First-principles data

Formula & Functional & Length of the breaking Al-Br bond in the transition state [Å] & Rigid-slab imaginary frequency at the first-order saddle point, given as a positive number [cm-1] & net adsorbate charge at the transition state from Bader analysis [e] & Zero-point energy contribution to the forward activation barrier [eV] \\
\hline
the reaction AlBrCl2* → AlCl2* + Br* on Al-terminated γ-TiAl(110) & rev-vdW-DF2 & 3.06 & 48 & -1.46 & -0.01 \\